Relaxed structures from a DFT study of HfCp(NMe2)3 adsorbed on Co(0001), with a full layer of H in fcc hollows

They can include metastable forms and reference structures, such as a clean host or a free molecule. Learned potentials proposed many of the starting structures, and made any amorphous part.

A slab (C11Co64H39HfN3, net moment 115.7 μB), relaxed in r2SCAN+rVV10 with the first 32 atoms held:
118
Lattice="9.8533 0 0 -4.9267 8.5332 0 0 0 31" pbc="T T F"
Co 0 1.422 5
Co 2.463 1.422 5
Co 4.927 1.422 5
Co 7.39 1.422 5
Co -1.232 3.555 5
Co 1.232 3.555 5
Co 3.695 3.555 5
Co 6.158 3.555 5
Co -2.463 5.689 5
Co 0 5.689 5
Co 2.463 5.689 5
Co 4.927 5.689 5
Co -3.695 7.822 5
Co -1.232 7.822 5
Co 1.232 7.822 5
Co 3.695 7.822 5
Co 1.232 0.711 7.001
Co 3.695 0.711 7.001
Co 6.158 0.711 7.001
Co 8.622 0.711 7.001
Co 0 2.844 7.001
Co 2.463 2.844 7.001
Co 4.927 2.844 7.001
Co 7.39 2.844 7.001
Co -1.232 4.978 7.001
Co 1.232 4.978 7.001
Co 3.695 4.978 7.001
Co 6.158 4.978 7.001
Co -2.463 7.111 7.001
Co 0 7.111 7.001
Co 2.463 7.111 7.001
Co 4.927 7.111 7.001
Co -3.721 7.835 9.049
Co -0.026 1.436 9.053
Co 2.439 1.436 9.055
Co 4.904 1.437 9.054
Co 7.364 1.436 9.055
Co -1.257 3.57 9.052
Co 1.207 3.569 9.053
Co 3.669 3.569 9.056
Co 6.133 3.568 9.054
Co -2.489 5.701 9.051
Co -0.025 5.703 9.053
Co 2.439 5.704 9.055
Co 4.9 5.702 9.053
Co -1.255 7.838 9.052
Co 1.206 7.835 9.055
Co 3.669 7.837 9.052
Co 1.205 0.726 11.021
Co 3.678 0.735 11.035
Co 6.135 0.717 11.034
Co 8.59 0.729 11.041
Co -0.03 2.854 11.039
Co 2.442 2.852 11.047
Co 4.89 2.861 11.044
Co 7.372 2.854 11.033
Co -1.256 4.999 11.031
Co 1.209 4.992 11.026
Co 3.673 4.991 11.04
Co 6.127 4.992 11.031
Co -2.48 7.118 11.027
Co -0.031 7.121 11.041
Co 2.44 7.127 11.043
Co 4.897 7.121 11.028
H 2.455 0.008 11.927
H 9.819 0.002 11.941
H 6.129 2.142 11.937
H -0.027 4.277 11.944
H 7.371 4.279 11.943
H 6.137 6.432 11.944
H 4.906 0.011 11.962
H 7.37 0.014 11.977
H 3.669 2.139 11.992
H 8.607 2.142 11.982
H 1.206 2.153 11.958
H 2.442 4.276 11.957
H 4.902 4.275 11.974
H -1.257 6.408 11.981
H 1.21 6.412 11.96
H 3.676 6.409 11.968
H 1.337 0.262 13.828
H 6.247 5.201 13.894
H 6.777 2.945 13.981
H 0.762 3.883 14.067
H 2.66 5.762 14.118
H -1.24 8.248 14.173
H 0.626 1.676 14.61
C 1.32 0.85 14.759
C 5.674 5.132 14.832
H 4.882 5.88 14.789
C 6.239 2.843 14.936
H 5.884 1.812 14.998
N 5.149 3.799 15.028
C 1.249 4.263 14.953
C 2.251 5.257 14.98
N 2.642 1.305 15.12
C 3.536 0.157 15.17
H 0.903 0.183 15.534
H 4.513 0.424 15.577
H 6.371 5.414 15.639
H 6.978 2.995 15.74
Hf 3.359 3.117 15.801
H -1.804 7.899 15.816
C 1.011 3.843 16.285
C 2.636 5.453 16.329
H 0.312 3.08 16.597
H 3.396 6.135 16.682
C 1.865 4.583 17.137
N 4.122 2.429 17.57
H 5.664 3.847 17.69
H 2.661 0.945 17.831
H 1.929 4.489 18.211
C 5.136 3.132 18.325
C 3.426 1.473 18.404
H 5.878 2.434 18.741
H 4.12 0.723 18.813
H 4.708 3.687 19.176
H 2.934 1.956 19.265

A slab (C11Co64H39HfN3, net moment 115.7 μB), relaxed in r2SCAN+rVV10 with the first 32 atoms held:
118
Lattice="9.8533 0 0 -4.9267 8.5332 0 0 0 31" pbc="T T F"
Co 0 1.422 5
Co 2.463 1.422 5
Co 4.927 1.422 5
Co 7.39 1.422 5
Co -1.232 3.555 5
Co 1.232 3.555 5
Co 3.695 3.555 5
Co 6.158 3.555 5
Co -2.463 5.689 5
Co 0 5.689 5
Co 2.463 5.689 5
Co 4.927 5.689 5
Co -3.695 7.822 5
Co -1.232 7.822 5
Co 1.232 7.822 5
Co 3.695 7.822 5
Co 1.232 0.711 7.001
Co 3.695 0.711 7.001
Co 6.158 0.711 7.001
Co 8.622 0.711 7.001
Co 0 2.844 7.001
Co 2.463 2.844 7.001
Co 4.927 2.844 7.001
Co 7.39 2.844 7.001
Co -1.232 4.978 7.001
Co 1.232 4.978 7.001
Co 3.695 4.978 7.001
Co 6.158 4.978 7.001
Co -2.463 7.111 7.001
Co 0 7.111 7.001
Co 2.463 7.111 7.001
Co 4.927 7.111 7.001
Co -3.718 7.835 9.05
Co 3.669 7.838 9.05
Co -0.022 1.437 9.052
Co 2.441 1.437 9.055
Co 4.902 1.436 9.055
Co 7.365 1.437 9.05
Co -1.255 3.571 9.054
Co 1.209 3.571 9.056
Co 3.67 3.57 9.054
Co 6.135 3.569 9.05
Co -2.485 5.704 9.053
Co -0.023 5.702 9.057
Co 2.439 5.702 9.056
Co 4.902 5.701 9.05
Co -1.253 7.839 9.054
Co 1.208 7.834 9.053
Co 1.215 0.718 11.029
Co 6.136 0.718 11.022
Co 8.599 0.732 11.032
Co -0.029 2.859 11.036
Co 2.446 2.859 11.039
Co 4.897 2.86 11.03
Co 7.378 2.86 11.032
Co -1.257 4.994 11.045
Co 1.21 4.992 11.044
Co 3.67 4.994 11.041
Co 6.141 4.987 11.024
Co -2.476 7.135 11.034
Co -0.024 7.12 11.039
Co 2.444 7.12 11.04
Co 4.893 7.124 11.02
Co 3.667 0.73 11.051
H 7.383 0.008 11.949
H 9.831 0.006 11.939
H 1.21 2.141 11.941
H 6.145 2.145 11.925
H 6.14 6.426 11.911
H 2.44 0.013 11.981
H 4.899 0.009 11.95
H 3.674 2.145 11.977
H 8.601 2.142 11.977
H -0.017 4.279 11.967
H 2.445 4.275 11.973
H 4.906 4.288 11.951
H 7.369 4.273 11.966
H -1.255 6.413 11.971
H 1.212 6.418 11.972
H 3.678 6.407 11.975
H 6.182 0.547 13.875
H 5.348 2.737 13.896
H 6.18 5.516 13.901
H 0.16 0.674 14.036
H 1.782 2.794 14.175
H -1.283 5.353 14.218
H 5.301 6.934 14.48
C 5.68 0.33 14.83
C 6.066 6.205 14.751
H 0.513 7.797 14.829
C 0.588 1.082 14.94
C 4.851 2.543 14.859
H 3.978 3.194 14.917
N 4.492 1.15 14.996
C 1.44 2.205 15.014
N -2.53 6.838 15.087
C -1.503 5.811 15.195
H 6.416 0.513 15.63
H 5.564 2.854 15.64
H 5.686 5.598 15.59
H -0.573 6.213 15.602
Hf 2.833 0.207 15.772
H -1.826 5 15.866
C 0.403 0.584 16.254
C 1.785 2.403 16.373
H 4.74 8.255 16.53
H 2.439 3.171 16.76
C 1.139 1.405 17.141
N -1.218 8.165 17.529
H 5.112 1.189 17.618
H -2.532 6.554 17.819
H 1.21 1.282 18.212
C 4.665 0.43 18.264
C -1.806 7.15 18.377
H 0.55 8.341 18.669
H -1.039 6.464 18.769
H 4.201 0.945 19.122
H -2.321 7.586 19.248
